Calculated properties

crystal & space group & system & functional & remark & result & measured \\
\hline
Hg4ZnSe5 & R3m & (11-20) surface, 8.5 Å film & DFT-PBE & doubtful: it includes the strain energy of another functional's geometry & surface energy 0.10 J/m² & - \\
Ge3Sn2SiN8 & R-3m & - & DFT-PBEsol & - & energy of mixing from Ge3Si3N8 and Ge3Sn3N8 in the R-3m structure -10.91 meV/atom & - \\
CdTeMoO6 & P-421m & - & r2SCAN+D3(BJ)-ATM & - & calculated band gap 3.51 eV & band gap = 3.59 eV (tetragonal) \\
AlGa3Sb2Bi2 & C2 & - & DFT-PBE & - & volume 31.7 Å³ per atom & - \\